Simulation summary

[PBEsol] tetragonal (P42/nmc) Hf₀.₅Zr₀.₅O₂ co-doped with 9.38 at.% La and 9.38 at.% V (cation basis), stress-free, one quasi-random Hf13Zr13La3V3O64 cell (remark: not checked against measurements; the tetragonal cell is distorted, and is tetragonal only on average): average ion-clamped dielectric constant ε∞ = 5.51
[r2SCAN-D4/SMD//B3LYP-D4] aqueous-phase hydrolysis of the Si-Ge linkage by water in the Si(OH)F₂-GeH₃ cluster representing SiGe, 3 further explicit waters, in pure water, associative path (remark: this method missed its lab check; in ωB97M-V/SMD it lies below a neighboring minimum, so is no barrier from that side): Gibbs free energy of TS3 (2 H transfers) relative to the separated reactants at 25 °C = 29.0 kJ/mol
[r2SCAN] amorphous indium gallium zinc oxide with an atomic ratio of In:Ga:Zn = 10:1:1, O atom (bonded to 3 In; 3.60 Å from the defect) at an O vacancy (charge +2; the missing O was bonded to 2 In and 1 Ga; nearest metals Ga at 2.1 Å, In at 2.4 Å, In at 2.4 Å, Zn at 2.9 Å and In at 3.5 Å) (remark: not checked against measurements; a learned potential made the glass; without the cell's charged background, about 0.2 eV higher per unit of positive charge; with the core hole its sign may differ): initial-state ΔBE(O 1s) vs. the O mean in the defect-free film = -0.23 eV, initial-state chemical shift of the O 1s XPS binding energy from the same atom's defect-free value = -0.02 eV
[PBEsol] polar Pca2₁ HfO₂ containing Eu on 12.5% of cation sites together with compensating O-site vacancies on 3.12% of O sites, stress-free, one quasi-random Hf28Eu4O62 cell, uniform polarization reversal with the polar and spacer layers swapping roles (remark: the same calculation in r2SCAN+rVV10 missed its lab check; real films switch at far lower fields): ideal coercive field from the steepest point of the switching energy profile, forward = 9.2 MV/cm, intrinsic Ec from the steepest slope of the path (backward) = 1.7 MV/cm
[r2SCAN] NbSi2 (P6222), B trapped at a vacancy of Si, B next to 7 Si and 5 Nb, including the vacancy's formation, B taken from B2H6 with release of H2, removed Si referred to the pure element (remark: not checked against measurements): dissolution energy neglecting zero-point vibrations = 1.78 eV, ZPE-corrected solution energy = 1.39 eV
[r2SCAN] amorphous indium gallium zinc oxide with an atomic ratio of In:Ga:Zn = 1:3:6, O atom (bonded to 1 In, 1 Ga and 2 Zn; 2.36 Å from the defect) at interstitial H (charge -1; as H on metal; nearest metals Zn at 1.6 Å, Zn at 1.9 Å, Zn at 2.7 Å, Ga at 2.9 Å and Zn at 3.3 Å) (remark: such values missed their lab check; a learned potential made the glass; usually not the lowest form at this charge; includes a lasting rearrangement of the glass): oxygen-17 quadrupolar coupling C_Q = 4.05 MHz, electric-field-gradient (EFG) asymmetry η = 0.53
[r2SCAN+rVV10] (0001) face of ruthenium with 25% of its hcp hollows filled by oxygen in a 2×2 superstructure, C atom (bonded to H, 2 C and Mo; one of 2 alike) of intact adsorbed Mo(C6H6)2, coverage 0.99 per nm² (remark: partly dissociated, with a bond stretched by over 18%; at best metastable, as a reacted form is lower; a bond of the surface opens): d(C–H) = 1.09 angstrom, smallest bond length d(C–C) = 1.42 angstrom, longest C–C bond length = 1.45 angstrom, d(C–Mo) = 2.40 angstrom, perpendicular height above the outermost heavy atom of the adsorbate-free substrate = 2.1 angstrom
[B2GP-PLYP-D3(BJ)//ωB97X-D3(BJ)] gas-phase dissociative electron attachment e⁻ + LaH(OiPr)2 → La(OiPr)2 + H⁻ (remark: not checked against measurements): 0 K thermochemical threshold energy = 2.13 eV
[harmonic transition-state theory on optB88-vdW//rev-vdW-DF2] the reaction SiH2Cl2* → SiHCl2* + H* on Si-terminated Mo3Si(110) precovered with 7.4 Br per nm², 1.35 nm² cell (remark: the same calculation in rev-vdW-DF2 missed its lab check on clean surfaces' barriers; the saddle has no imaginary mode on a rigid slab; the layer rearranges into a higher form than its reference, and a lower one may exist): log10 of the rate constant of the forward reaction in s⁻¹ at 200 °C = -2.0, log10 of the rate constant of the forward reaction in s⁻¹ at 300 °C = 0.4, log10 of the rate constant of the forward reaction in s⁻¹ at 400 °C = 2.0, log10 of the reactive sticking coefficient at 300 °C, neglecting site blocking by the layer = -12.3
[ωB97M-V/SMD//B3LYP-D4] aqueous Si-O scission with H₃PO₄ as the etching species (Si(OH)F₂-OSiH₃ cluster for SiO₂), 4 further explicit waters, etchant at 1 mol/L, associative path (remark: this method missed its lab check): ΔG‡(25 °C, largest rise from reactants or any earlier minimum) = 48.0 kJ/mol, lg(k/s⁻¹) per bond from Eyring theory at 25 °C and c(etchant) = 1 mol/L = 4.4, log10 of the dilute-limit bimolecular TST rate constant per bond in M⁻¹ s⁻¹ at 25 °C = 4.4
[HSE06] InGaZnO₄ (indium gallium zinc oxide) (P2/m, #10), vacancy-W pair (VGa–WIn), Ga and Zn ordered in rows, charge -1, spin 1/2, on the In site with 6 O at a mean 2.19 Å, about C1 symmetry, nucleus: Ga with 5 O at 1.85 to 2.15 Å, 3.67 Å from the atom with the most spin (remark: sensitive to the k-mesh): CQ(⁶⁹Ga) = 18.1 MHz, EFG asymmetry (Vxx − Vyy)/Vzz = 0.18, spin density integrated over the atom's Voronoi cell = 0.002 electrons, l = 0 projected spin population in the atom's PAW sphere = 0.001 electrons, p-projected spin magnetization within the atom's PAW sphere = 0.001 electrons
[RPBE on rescaled r2SCAN geometries] Sc-Al compound ScAl (Pm3̄m, #221) (remark: not checked against measurements): area-normalized bulk ballistic conductance G_bal/A along [001] at 300 K = 0.379 ×10¹⁵ S/m²
[DD-RSH-CAM] zinc-blende CdTe (F-43m), Si on Cd's site (remark: a further charge may be stable): most positive stable charge = 2 e, lowest stable charge state q = 0.00 e
[rev-vdW-DF2] solid phase of Se₂Cl₂, molecular crystal, space group P21/c, 4 formula units per primitive cell (remark: the crystal's bond lengths may be wrong, to judge by measurements): average Se–Cl bond length = 2.305 angstrom, mean Se-Se bond length = 2.251 Å, closest approach of selenium and chlorine atoms in different molecules = 3.02 angstrom, minimum intermolecular Cl–Cl distance = 3.43 angstrom, minimum intermolecular Se–Se distance = 3.70 angstrom
[ωB97M-V/SMD//B3LYP-D4 with 12 explicit outer waters] aqueous ligand exchange [Hg(H₂O)₆]²⁺ + Br⁻ → [HgBr(H₂O)₅]⁺ + H₂O (remark: this method missed its lab check; the method's mean absolute error on like measurements is 2.5 log units): log10 of the stability constant at 25 °C = 8.0, standard-state reaction Gibbs free energy (25 °C) = -45.8 kJ/mol
[RPBE//r2SCAN+rVV10] clean Si(001)-2×1, reaction Si3H8(g) → Si3H7* + H* (dissociative adsorption) at facing atoms of two dimer rows (bare Si and bare Si), 2.36 nm² cell (remark: not checked against measurements): adsorption energy before reaction (negative if bound) = 0.19 eV, energy of the product relative to the separated reactants = -1.32 eV